Computed values

Within DFT (r2SCAN), Au7 Ca2 Mg12 (#174) is found to have a resistivity–mean free path product along the worst axis of 19.8 ×10⁻¹⁶ Ω m².
Within DFT (r2SCAN), As2 Sb2 Ti3 Zr1 (#156) is found to have a resistivity–mean free path product along the worst axis of 49.5 ×10⁻¹⁶ Ω m².
Within DFT (r2SCAN), Co1 Cu1 Zr2 (#123) is found to have a resistivity–mean free path product along the worst axis of 11.9 ×10⁻¹⁶ Ω m² and a degree of spin polarization of the current of 38 %.
Ge3 Ni1 Tm1 (#65) was studied in DFT (r2SCAN), where its resistivity–mean free path product along the worst axis equals 51.6 ×10⁻¹⁶ Ω m².
In3 Sb2 (#164) was studied in r2SCAN+rVV10, where its resistivity–mean free path product along the worst axis equals 31.5 ×10⁻¹⁶ Ω m².
Within DFT (r2SCAN), ZnGe12Si16P3 (P1) is found to have a resistivity–mean free path product along the worst axis of 171 ×10⁻¹⁶ Ω m².
Within r2SCAN+rVV10, I5 Po1 Ra4 (#71) is found to have a resistivity–mean free path product along the worst axis of 337 ×10⁻¹⁶ Ω m².
Au1 Bi8 Ni3 (#148) was studied in DFT (r2SCAN), where its resistivity–mean free path product along the worst axis equals 20.7 ×10⁻¹⁶ Ω m².